First-principles data

Ti2Ta2Co4Al5Ni3 [Cm] was studied in GGA-PBEsol (remark: doubtful: the cell and its end members may not have kept one structure), where its ΔE_mix vs. Pmm2 TiTaCo2Al4 and Pmm2 TiTaCo2Ni4 equals 78.02 meV per atom.